Sc4SeS3 [Pm-3m] | r²SCAN | field gradient Vzz (Se): 0.00 ×10²¹ V/m² | field gradient Vzz (S): 0.02 ×10²¹ V/m²
tetragonal La5 N2 Sn2 [No. 123] | r²SCAN+rVV10 | field gradient Vzz (N): -0.34 ×10²¹ V/m² | field gradient's asymmetry (N): 0.00 | quadrupole coupling size (N): 0.169 MHz | highest NQR line (N): 0.126 MHz